Calculated properties

[r2SCAN+rVV10] HgIn₂TeS₃ (P1): electron effective mass = 0.17 m₀
[DFT-r2SCAN] Ca2Zn3Al4Sn (P-4m2): Ca 3d partial density of states at the Fermi level per eV per Ca atom = 0.25, Zn 3d partial density of states at the Fermi level per eV per Zn atom = 0.008, Al 3p partial density of states at the Fermi level per eV per Al atom = 0.20, Sn 5s partial density of states at the Fermi level per eV per Sn atom = 0.039, Sn 5p partial density of states at the Fermi level per eV per Sn atom = 0.16
[r2SCAN+U+rVV10] KCoMnCl6 (P1): highest spin moment in any atom-centred sphere = 3.80 μB
[r2SCAN+U] TiV₃O₈ (Cc): Pugh ratio (K/G) = 2.76, longitudinal acoustic velocity = 8.01 km/s, sound velocity vT (shear mode) = 3.96 km/s, average acoustic velocity = 4.45 km/s, Debye temp. = 585 K, minimum lattice thermal conductivity = 1.7 W/mK